{"compound": "TmMn3Pt8Si4", "space_group": "R3m", "method": "DFT-PBE", "formation energy [eV per atom]": -0.52}
{"compound": "ordered Sn0.75Ge0.25Se2", "space_group": "P2/m", "method": "r2SCAN+rVV10", "remark": "doubtful: it includes the strain energy of another functional's geometry", "formation energy [eV per atom]": -0.36}
{"compound": "TaNb6C7", "space_group": "R-3m", "method": "PET-MAD-S 1.6 (machine-learned potential)", "formation energy [eV per atom]": -0.70}
{"compound": "BiAlPAs", "space_group": "P3m1", "method": "MACE-MPA-0 (machine-learned potential)", "formation energy [eV per atom]": -0.12}
{"compound": "TaTiC2", "space_group": "P-6m2", "method": "DFT-PBEsol", "formation energy [eV per atom]": -0.12}
{"compound": "Ti2HfMoSi4", "space_group": "Pmm2", "method": "DFT-PBEsol", "remark": "doubtful: it includes the strain energy of another functional's geometry", "formation energy [eV per atom]": -0.45}
{"compound": "CuScO2", "space_group": "P-6m2", "method": "DFT-PBE", "formation energy [eV per atom]": -2.03}
{"compound": "ordered In0.375Al0.625N", "space_group": "P3m1", "method": "PET-MAD-S 1.6 (machine-learned potential)", "formation energy [eV per atom]": -0.96}
{"compound": "InGaAl2N4", "space_group": "P-4m2", "method": "PET-MAD-S 1.6 (machine-learned potential)", "formation energy [eV per atom]": -0.97}
{"compound": "Ni3AgIn2", "space_group": "I4mm", "method": "DFT-PBE", "remark": "doubtful: it includes the strain energy of another functional's geometry", "formation energy [eV per atom]": 0.06}
{"compound": "Ni3Si5As", "space_group": "P3m1", "method": "DFT (LDA)", "remark": "doubtful: it includes the strain energy of another functional's geometry", "formation energy [eV per atom]": -0.37}
{"compound": "Cs2SrPbCl6", "space_group": "P4/mmm", "method": "PET-OMAD-S (machine-learned potential)", "formation energy [eV per atom]": -1.93}